Compound & Symmetry & System & Method & Remark & Result \\
\hline
[Bi(C10H12N2O8)(H2O)2]⁻(aq) & - & dodecahedral, singlet, ligand bound by 2 amine N and 4 carboxyl O; ligand, in any protonation state: ethylenediaminetetraacetate & B3LYP-D4/C-PCM with no outer waters & - & O-H bond length of the most positive H 0.971 Å; zero-point energy 743.3 kJ/mol; coordination number of Bi 8 \\
SiH2Cl2* → SiH2Cl* + Cl* on Br-precovered, Si-terminated tetragonal WSi2(112) (6.4 Br/nm²) & - & 1.24 nm² cell & rev-vdW-DF2 & the layer has a lower arrangement that the search missed; the surface itself rearranges & Si-Cl distance in the transition state (breaking bond) 2.62 Å; magnitude of the transition state's imaginary frequency (rigid slab) 96 cm-1; net Bader charge on the adsorbate in the transition state -0.34 e; zero-point correction to the forward barrier -0.02 eV \\
diffusion of the interstitial N along the coincidence interface of NiAl(110) with N-terminated wurtzite AlN(000-1) & - & matched at 8:11 surface cells, rotated by 12.4°, AlN strained by 3.7% and -2.7% & RPBE & the same calculation in r2SCAN missed its lab check; an idealized interface & migration barrier (along [001]) 1.78 eV; migration barrier (along [1-10]) 1.78 eV; migration barrier in the easiest direction minus the bulk's 1.38 eV; migration barrier in the easiest direction minus the bulk's, plus the segregation energy -0.66 eV \\
TiSi & #62 & vacancy-assisted copper migration, on Si's site, paired with a vacancy of Si, axes b < c < a & PBEsol on r2SCAN geometries & not checked against measurements; an upper bound; activation energies built on it missed their lab check & migration barrier (along [010]) 2.86 eV; upper bound on the migration barrier (in all three dimensions) 2.90 eV \\
zinc-blende SiGe & #216 & nearest-neighbor C_Si–H_i pair, an ordered alloy, net spin 1 μB at charge 0 and 0 μB at charge -1, in a metastable form at charge -1 & DD-r2SCAN & the same atoms are lower as another defect; such values missed their lab check & relaxation energy (charge 0, from the geometry of charge -1) 0.21 eV; Huang Rhys factor (charge 0, from the geometry of charge -1) 13; effective phonon energy (charge 0, along the 0/-1 configuration coordinate) 15 meV; relaxation energy (charge -1, from the geometry of charge 0) 0.14 eV; Huang Rhys factor (charge -1, from the geometry of charge 0) 10; effective phonon energy (charge -1, along the 0/-1 configuration coordinate) 14 meV \\
Si & #227 & substitutional Nb on the Si site at the 30° Shockley partial dislocation, Burgers vector 1/6⟨112⟩, line along ⟨110⟩, glide plane (111), core structure: glide set, with its core atoms paired along the line, one defect per 15.4 Å of line & HSE06 on r2SCAN geometries & the same calculation in r2SCAN missed its lab check & binding energy to the dislocation (positive if they attract, charge 0) 1.27 eV; binding energy to the dislocation (positive if they attract, charge +1) 1.42 eV; binding energy to the dislocation (positive if they attract, charge -1) 0.87 eV \\
Cd-doped layered hexagonal ZnS (16.7% of cation sites, layers held flat) & - & stress-free, one quasi-random Zn40Cd8S48 cell & DFT (r2SCAN) & not checked against measurements & lattice constant a 4.005 Å; lattice constant c 5.961 Å \\
the gas-phase protolysis HfCl3F + HCl → HfCl4 + HF & - & - & CCSD(T)//ωB97X-D3(BJ) & the same calculation in ωB97M-V missed its lab check on transition metals' reaction enthalpies & reaction enthalpy at 298 K 20.6 kJ/mol \\
amorphous In-Ga-Zn-O (In:Ga:Zn = 1:2:1) & - & In atom (bonded to 6 O; 3.86 Å from the defect) at an O vacancy (charge +2; the missing O was bonded to 1 In and 2 Ga; nearest metals In at 2.4 Å, Ga at 2.4 Å, Zn at 2.7 Å, Zn at 2.8 Å and Zn at 3.0 Å) & HSE06 on r2SCAN geometries & such values missed their lab check, which had only other elements; a learned potential made the glass & quadrupole coupling C_Q of ¹¹⁵In 152 MHz \\
beta-Si3N4 & - & Tc_Si defect, charge +2, spin 1/2, about Cs symmetry, nucleus: Si with 4 N at 1.71 to 1.78 Å, 3.02 Å from the atom with the most spin, mean of 2 alike & r2SCAN on HSE06 geometries & - & net spin on the atom (in its Voronoi cell) 0.009 electrons \\
Ge_2O≡Ge• dangling bond with added SH, near the Al2O3/Ge(001) interface & - & 0.8 Å into the Ge from interface 1, the upper (001) face of Ge against Al2O3 & HISS & one site in one model; the site was built around H, so may be tight; a lower structure may be missing; not checked against measurements & passivation reaction energy (negative if exothermic) exchanging atoms with orthorhombic S8 and H2 molecules (Fermi level at mid-gap of Ge) -1.08 eV; passivation reaction energy (negative if exothermic) from H2S, releasing 1/2 H2 (Fermi level at mid-gap of Ge) -0.58 eV \\
amorphous Ga-Zn oxide (Ga:Zn = 1:1) & - & Ga atom (bonded to 4 O at 1.81 to 1.90 Å), defect-free, quenched sample 6 & HSE06 on r2SCAN geometries & such values missed their lab check; a learned potential made the glass & quadrupole coupling C_Q of ⁷¹Ga -15.6 MHz \\